## TiAuZnGa (Pmmm)
optB86b-vdW results
atomic volume: 15.7 A^3/atom

## CoPt₂Ni (P2/m), (001)-plane biaxial strain: +2.4%
r²SCAN+SOC results
electronic DOS in a window of about ±0.2 eV centered on the Fermi energy: 0.574 states/eV per atom
maximum atom-resolved spin moment: 2.121 Bohr magnetons
magnitude of the largest atomic orbital magnetic moment: 0.071 Bohr magnetons

## WMo₂O₈ (P3̄m1), (0001)-plane biaxial strain: -3%
vdW-DF-cx results
electronic DOS in a window of about ±0.4 eV centered on the Fermi energy: 0.260 states/eV per atom
energy relative to the unstrained structure: 9.344 meV/atom
average in-plane stress (σxx + σyy)/2 (tensile > 0): -3.511 GPa

## Sr₂HfS₄ (Pbam)
r²SCAN+D3(BJ) results
me*: 0.59 m₀

## Mo2C (P-3m1)
BEEF-vdW results
heat of formation: -0.09 eV/atom
lab value: Mo2C (hexagonal, P63/mmc): formation enthalpy = -11 kcal/mol

## Ta₂Se₅ (C2/c)
HLE16 results
calculated smallest valence-to-conduction band gap at the same k-point: 0.260 eV

## ZrMo₃C₄ (I4/mmm)
r²SCAN+D3(BJ)-ATM results
heat of formation: -0.18 eV/atom

## CaCu2 (Imma), on the lattice of CaAu2
PET-OMat-S (machine-learned potential) results
remark: without LO-TO splitting
maximum zone-center phonon frequency (no LO-TO splitting): 171 cm^-1

## NaPSe2 (R-3m)
LDA results
heat of formation: -0.42 eV/atom

## MgYAgAu (I4/mmm)
LDA results
incompressibility: 96 GPa

## LaMgAuAg (R3m)
MS-PBEl results
atomic volume: 23.6 A^3/atom

## ordered Mg₀.₅Zn₀.₅O (Pmn2₁), (001)-plane biaxial strain: -0.8%
r²SCAN+D4 results
energy relative to the unstrained structure: 0.827 meV/atom
average in-plane stress (σxx + σyy)/2 (tensile > 0): -0.982 GPa